Calculated properties

Crystal	Space group	Case	Method	Remark	Result
gas-phase DEA reaction MgHCl + e⁻ → MgH + Cl⁻	-	-	PBE0-D3(BJ)//ωB97X-D3(BJ)	not checked against measurements	thermochemical threshold at 0 K 1.22 eV
amorphous SiO₂ surface with an OH density of 4.1 nm⁻²	-	reaction O-H* + O-MoOCl3* → (O)2MoOCl2* + HCl (later ligand exchange; following O-H* + MoOCl4 → O-MoOCl3* + HCl; the grafted Mo is bonded to one O and one OH of the surface), periodic surface cell, 1.45 nm²	ωB97M-V//r2SCAN+rVV10	not checked against measurements; one patch of a glass that a learned potential made	reaction energy to the separated products 0.62 eV; reaction energy, final state = products on the surface before desorption 0.38 eV; desorption energy of the gaseous product 0.24 eV
near-interfacial (V_O + NH) defect in a-SiO₂/a-InGaZnO₄ heterostructure model 2	-	distance from interface 2 into the amorphous InGaZnO₄: 1.3 Å	hybrid DFT (HSE06)	one site in one model; a lower structure may be missing; the passivant doesn't stay bonded at the defect; includes a wider rearrangement of the stack; an unsure charge correction; not checked against measurements	binding energy EB relative to the NH radical in vacuum (electron chemical potential at the VBM of amorphous InGaZnO₄, positive means bound) 4.39 eV; binding energy relative to an isolated NH radical (positive if bound) with the Fermi level at midgap of amorphous InGaZnO₄ 1.76 eV
tantalum carbide (TaC)	Fm3̄m, No. 225	shear displacement of 1/2[11̄0] across the (110) slip plane, normal strain of +3% across the plane (positive = tensile), σ⊥ held at the resulting value and its work included	PBEsol on r2SCAN geometries	not checked against measurements	γus (normal relaxation only) 1056 mJ/m²
perovskite SrTiO3 with 4 Ca for Sr in 8 formula units	-	one quasi-random cell, (001) film at -2% biaxial strain, space group P42mc, pseudocubic axes a ≤ b	DFT (PBEsol)	not checked against measurements; the perovskite cell's tilts and polarity may come from its cation order; for one orientation of the dopants	average cation–anion–cation bond angle between linked octahedra 160.2 deg
[In(H₃SiO₄)₂(H₂O)₄]+ in water	-	octahedral, singlet, ligand bound by 2 O, protonated at O ×6; ligand, in any protonation state: silicate	B3LYP-D4/C-PCM with no outer waters	-	shortest In–O(ligand) bond length 2.078 Å; longest bond length from In to the ligand's O 2.087 Å; min. In–water bond length 2.238 Å; maximum In–O(water) bond length 2.301 Å
short-circuited Ag(110)/wurtzite AlN(0001)/Ag(110) capacitor	-	8-cation-layer film, fcc Ag electrodes strained to the film's lattice, monodomain, sharp interfaces	LDA on r2SCAN+rVV10 geometries	not checked against measurements; the electrode is strained by up to 7.0%; an electrode reconstructed	out-of-plane internal field E_int in the film (positive if parallel to the polarization) -7.5 MV/cm
hydroxyl-covered monoclinic HfO₂(1̄11) with OH densities of 2.3 nm⁻² (terminal) and 2.3 nm⁻² (bridging)	-	Cl atom (bonded to Cl; accepting an H bond from O) of intact adsorbed Cl2, 0.76 nm⁻² coverage	r2SCAN ΔSCF on r2SCAN+rVV10 geometries	not checked against measurements	Cl 2p3/2 BE shift due to initial-state effects (reference: Cl attached to one Cl in an isolated Cl₂ molecule) -0.96 eV
β-Si3N4(0001) with 6.0 NH2 and 6.0 NH per nm²	-	etch step (*N)2HfF2 + H2O(g) → (*N)HfF2(OH) + *NH (H2O breaking the Hf-N back bond; once the site has reacted with 1 HF; Hf in place of the reacting Si atom; the site also has a dative bond to *NH; the site also has a dative bond to *NH2), 1.50 nm² cell	rev-vdW-DF2//r2SCAN+rVV10	not checked against measurements	adsorption energy of the pre-reaction complex (negative if exothermic) -0.58 eV; ΔE (separated reactants → product) -0.92 eV
gaseous CF3O	-	name: trifluoromethoxy radical	PBE0-D3(BJ)//ωB97X-D3(BJ)	this method's mean absolute error is over its lab check's limit	electron affinity (adiabatic) 4.31 eV
Pb-alloyed W(110), with a top-layer Pb fraction of 0.25	-	-	r2SCAN+rVV10	the added element's arrangement is assumed	workfunction 4.27 eV
gaseous [Cd(NEtMe)2]2	-	-	PBE0-D3(BJ)	-	permanent dipole moment 0.25 D; energy of the highest-lying occupied molecular orbital -5.13 eV; theoretical frontier orbital energy gap 4.64 eV; ZPE correction to the electronic energy 1149.3 kJ/mol; standard molar entropy at 298 K 774 J/(mol K); strongest infrared absorption peak, harmonic wavenumber 2927 cm^-1